Computed values

## As$_2$S$_2$Se (#160), (0001)-plane biaxial strain: +1%
HLE17 results
hole conductivity effective mass (directional harmonic mean): 0.627 m0

## orthorhombic PbCl$_2$, +2.25% shear, axes [010] and [100]
GLLB-SC results
hole conductivity effective mass (directional harmonic mean): 1.932 m0

## brannerite-type ZnV$_2$O$_6$, (010)-plane biaxial strain: +3%
GGA-PBEsol results
hole conductivity effective mass (directional harmonic mean): 1.429 m0
E$_{strain}$: 4.227 meV/atom
half-trace of the in-plane stress tensor (compression negative): 1.893 GPa

## Cd$_2$PbSe$_2$Te (#156)
GGA-PBEsol results
hole conductivity effective mass (directional harmonic mean): 0.406 m0
median energy of optical transitions: 3.603 eV

## BaSrTl2I6 (R3), +3% uniaxial strain along [0001]
GGA-PBEsol results
hole conductivity effective mass (directional harmonic mean): 0.807 m0
median energy of optical transitions: 5.528 eV
E$_{strain}$: 0.668 meV/atom
tension-positive uniaxial stress: 0.167 GPa

## PbTaNO$_2$ (#123), keeping the BaTaNO$_2$ lattice
SCAN results
hole conductivity effective mass (directional harmonic mean): 0.365 m0

## TiSi2O6 (C222)
r²SCAN results
hole conductivity effective mass (directional harmonic mean): 2.102 m0

## BeMg$_3$S$_2$Se$_2$ (#160), (10$\bar{1}$0)-plane biaxial strain: -2.25%
rSCAN results
hole conductivity effective mass (directional harmonic mean): 0.667 m0

## LiIrSi$_2$O$_6$ (#146)
LDA results
remark: doubtful
hole conductivity effective mass (directional harmonic mean): 2.801 m0

## C$_{22}$H$_{12}$S$_2$ (#4), at 2 GPa
rMS-RPBEl results
hole conductivity effective mass (directional harmonic mean): 2.080 m0

## AsCl5 (P63/mmc)
r2SCAN+D3(BJ) results
remark: doubtful
hole conductivity effective mass (directional harmonic mean): 3.473 m0

## CsGaTe$_2$ (#40), +1.5% shear, axes [100] and [001]
r²SCAN results
hole conductivity effective mass (directional harmonic mean): 0.923 m0
E$_{strain}$: -0.003 meV/atom
shear stress σ$_s$: -0.001 GPa

## LiCuZnHfS$_4$ (#16), uniaxial ε_[010] = +2%, ε$_⊥$ = 0
r²SCAN results
hole conductivity effective mass (directional harmonic mean): 1.468 m0
E$_{strain}$: 1.591 meV/atom
tension-positive uniaxial stress: 1.404 GPa

## AgBiF4 (Pmn21)
r²SCAN results
remark: doubtful
hole conductivity effective mass (directional harmonic mean): 5.531 m0

## CaLu$_2$O$_4$ (#227)
GGA-PBEsol results
remark: doubtful
hole conductivity effective mass (directional harmonic mean): 1.667 m0

## montroydite (HgO) (Pnma), -2.4% biaxial strain in the (010) plane, other dimensions held
r2SCAN+D3(BJ) results
remark: doubtful
hole conductivity effective mass (directional harmonic mean): 1.161 m0